crystal, space group, system, method, result
BaCu3Ge2, C2/m, -, DFT (r2SCAN), volumetric mass density 6.88 g/cm³; decomposition energy (negative if stable) 54 meV atom⁻¹; atomization energy per atom 3.84 eV atom⁻¹; total density of states (TDOS) at EF 0.38 per eV per atom
BeO, F-43m, -, DFT (r2SCAN), "highest piezoelectric coupling k² for thickness-longitudinal vibration 0.0 %; maximum longitudinal piezoelectric coefficient d33 0.1 pC/N; maximum longitudinal piezoelectric stress coefficient 0.06 C m⁻²; max. clamped-film piezoelectric constant e31,f 0.05 C m⁻²; piezoelectric voltage coefficient g33 along the direction of its maximum 2.2 mV m/N; max. harvester FoM e31,f²/ε 0.0 GPa"
SrSn3S4, R3m, "gap: HSE06, wavelength: 589, thickness: 500", "an independent-particle absorption spectrum (r2SCAN, shifted to HSE06's gap)", computed absorption onset relative to the band gap 0.19 eV; index of refraction at 589 nm 3.76; Δn(589 nm) 0.194
HgBi2(0001) surface, P-3m1, -, r2SCAN+rVV10, WF 4.03 eV